DFT results

Li4K4Se3S in I4mm; DFT-PBEsol; ΔE_f: -1.2 eV atom⁻¹
GaInAg2Ti2 in P-6m2; SCAN (remark: doubtful: it includes the strain energy of another functional's geometry); ΔE_f: -0.2 eV atom⁻¹
IrScMgGe in F-43m; DFT (r2SCAN); ΔE_f: -0.6 eV atom⁻¹
A15 AuZr3; DFT-PBEsol; ΔE_f: -0.4 eV atom⁻¹
In3Pd2NiCa6 in Cmmm; DFT (LDA) (remark: doubtful: it includes the strain energy of another functional's geometry); ΔE_f: -0.5 eV atom⁻¹
TaRhPt2 in P4/mmm; DFT (LDA); ΔE_f: -0.7 eV atom⁻¹
GaAlRb2SiGe in Cm; r²SCAN-L (remark: doubtful: it includes the strain energy of another functional's geometry); ΔE_f: -0.2 eV atom⁻¹
Ga2In2PSb3 in Cm; DFT-PBEsol; ΔE_f: -0.1 eV atom⁻¹
NaIrS2 in R3m; DFT (LDA); ΔE_f: -0.8 eV atom⁻¹
Cs3RbAs4H4 in P1; hybrid DFT (HSE06); ΔE_f: -0.3 eV atom⁻¹
Zn4Cd2S3Se3 in P3m1; PET-OMAD-S (machine-learned potential); ΔE_f: -0.7 eV atom⁻¹
HfPdZn4 in P4/mmm; hybrid DFT (HSE06) (remark: doubtful: it includes the strain energy of another functional's geometry); ΔE_f: -0.3 eV atom⁻¹